Calculated properties

Task: estimate the SevenNet-0+D3(BJ) (machine-learned potential) result for BiSbV2O8 in P2.
Answer: bulk modulus 24 GPa

Q: What does HSE06 give for TaMo₈ in I4/mmm, no. 139 (P = 4.5 GPa)?
A: The volume is 15 Å³ per atom.

Task: estimate the GW (G0W0@HSE06) result for Ba₂SrPbSe₄ in P2/m, no. 10 (+2.25% biaxial strain parallel to (001), zero out-of-plane strain).
Answer: calculated band gap 3.2 eV

Q: What does SevenNet-0 (machine-learned potential) give for Y₄NO₃ in Pm3̄m, no. 221?
A: The shear modulus (Hill average) is 75.00 GPa, the Young's modulus (Hill average) is 193.8 GPa, the elastic constant C11 is 312.5 GPa, the elastic constant C12 is 76.73 GPa, the elastic constant C44 is 54.96 GPa and the Poisson's ratio (Hill average) is 0.292.

Task: estimate the PET-OMAD-S+D3(BJ) (machine-learned potential) result for HgSb₂Se₂Cl₂ in C2/m, no. 12 (remark: without LO-TO splitting).
Answer: highest zone-center phonon frequency 208 cm⁻¹

Task: estimate the HSE06 result for TiVB₄ in Immm, no. 71.
Answer: density of states within about 0.2 eV of the Fermi level 0.234 states/eV per atom

Q: What does vdW-DF3-opt1 give for CH₂N₄ in P1, no. 1 (remark: without LO-TO splitting)?
A: The highest zone-center phonon frequency is 3209 cm⁻¹.

Q: What does PBEsol give for CuCdGaS₃ in Cm, no. 8 (+3% biaxial strain parallel to (001), zero out-of-plane strain)?
A: The energy relative to the unstrained cell is 17.82 meV/atom and the mean in-plane stress, positive in tension is 4.400 GPa.

Q: What does PET-OMat-S (machine-learned potential) give for Ca₂Rh₃Ni in R3̄m, no. 166 (uniaxial strain ∥ [11̄00]: +1%)?
A: The volume is 17 Å³ per atom.

Q: What does PET-MAD-S 1.6 (machine-learned potential) give for CuY₃N in Pm3̄m, no. 221?
A: The longitudinal speed of sound in a polycrystal is 5.336 km/s, the transverse speed of sound in a polycrystal is 3.089 km/s and the elastic Debye temperature is 368.6 K.

Q: What does r2SCAN give for Sr₂RuCdO₆ in C2/m, no. 12?
A: The density is 5.992 g/cm³, the mean distance to the nearest neighbour is 2.062 Å, the lattice constant a is 9.846 Å, the lattice constant b is 5.693 Å, the lattice constant c is 5.828 Å and the β of the conventional cell is 124.7 °.

Task: estimate the r²SCAN+rVV10 result for 2H-tungsten(IV) selenide in P6₃/mmc, no. 194 (+4.5% biaxial strain parallel to (0001), zero out-of-plane strain).
Answer: calculated smallest direct gap 1.156 eV
In experiments on unstrained WSe2 (2H, P63/mmc), the smallest direct gap is 1.78 eV (single crystal, 117 K, A exciton series limit, n = 2 to 5, thickness above 200 nm, exciton absorption series).